Simulation summary

We ran DFT-PBE on Na at the Hf position in HfZrCN (R3m, no. 160) (1 out of 7) and found that its density of states within about 0.4 eV of the Fermi energy is 0.193 states/eV per atom.